Computed values

Calculations on randomly placed Al atoms on Ta sites in cubic C1 Ta1 (Fm-3m, cubic) (defect-to-lattice-site ratio 5.8:100, corresponding to 12% of the tantalum positions) with PBEsol yield an RMS atomic displacement from lattice sites of 0.03 Å and a largest principal strain against the perfect crystal at equal volume (in any cell, uncertain by up to 2 points) of 0.1 %.
With PBE0-D3(BJ)//ωB97X-D3(BJ), we obtain for the gas-phase dissociative ionization e⁻ + Ir(hfac)(CO)2 → Ir(CO)2 + hfac⁺ (rearranged) + 2 e⁻ (hfac: hexafluoroacetylacetonato) (remark: not checked against measurements) a thermodynamic threshold energy at 0 K of 14.74 eV.
Calculations on the reaction Ir(acac)(CO)2* + H* → Ir(CO)2* + Hacac* on Si-terminated IrSi(011) (axes b < a < c) (Hacac: acetylacetone (enol), acac: acetylacetonate) with harmonic transition-state theory on rev-vdW-DF2 (remark: this method missed its lab check on barriers; only an estimate, as no saddle converged) yield a log10 of the forward rate constant in site⁻¹ s⁻¹ at 200 °C and unit coverages of 0.8, a log10 of the forward rate constant in site⁻¹ s⁻¹ at 300 °C and unit coverages of 3.1, a log10 of the forward rate constant in site⁻¹ s⁻¹ at 400 °C and unit coverages of 4.7 and a common logarithm of the rate constant of the back reaction in s⁻¹ per site, at 300 °C and unit coverages of -3.4.
With r²SCAN+rVV10, we obtain for a Cl atom (bonded to In, and to Si of the surface; one of 2 alike) of intact adsorbed InCl3 on clean CoSi2(111) surface with Si–Co–Si trilayer termination (surface coverage 0.91 nm⁻²) (remark: at best metastable, as a reacted form is lower) a r(Cl-In) of 2.70 Å, a Cl–Si bond length to the surface of 2.22 Å and a vertical position with respect to the top non-H surface atom prior to adsorption of 2.2 Å.
With HSE06-D3//r²SCAN+rVV10, we obtain for adsorption system of HI on hydroxylated TiO2(001) (anatase), 4.7 terminal OH nm^-2 (not dissociated, surface concentration 0.78E14 cm-2) (remark: not checked against measurements; the real surface's reconstruction is left out; at best metastable, as a reacted form is lower in r2SCAN+rVV10) an adsorption energy (negative if bound) of -0.45 eV.
Calculations on TiCl4 adsorbed on methylated amorphous SiO2 with 2.8 Si-CH3/nm² and 1.4 OH/nm² (model of SiOCH) (1.45 nm² supercell) with transition-state theory on optB88-vdW//r²SCAN+rVV10 (remark: not checked against measurements; one patch of a glass that a learned potential made; the slab may have a lower form) yield an Arrhenius activation energy Ea,des for desorption of the intact molecule, T = 250 °C of 0.53 eV, a log10 of the rate constant for non-dissociative desorption in s⁻¹ at 150 °C of 10.4, a log10 of the rate constant for non-dissociative desorption in s⁻¹ at 250 °C of 11.7, a log10 of the rate constant for non-dissociative desorption in s⁻¹ at 350 °C of 12.5 and a log10 of the rate constant for non-dissociative desorption in s⁻¹ at 450 °C of 13.0.
Calculations on PtCp adsorbed on Si-terminated PtSi(011) (axes b < a < c) with rev-vdW-DF2 yield a net charge of the adsorbed species by Bader analysis of -1.36 e, a work function change upon adsorption at one adsorbate per 1.58 nm² of -0.66 eV and an upper end of the adsorbate's harmonic vibrational spectrum of 3116 1/cm.
With r²SCAN, we obtain for slip by 1/6[11-2] on (111) in cubic Cu (Fm-3m, cubic) (2% in-plane biaxial compression) (remark: not checked against measurements) an unstable stacking fault energy γ_usf with relaxation only normal to the slip plane of 171 mJ/m², a position of the unstable stacking fault as a fraction of the slip vector (normal relaxation only) of 0.53, a maximum restoring stress, relaxation along the plane normal only of 3.54 GPa and a γ-surface energy at the full slip vector, atoms relaxed only perpendicular to the slip plane of 45.2 mJ/m².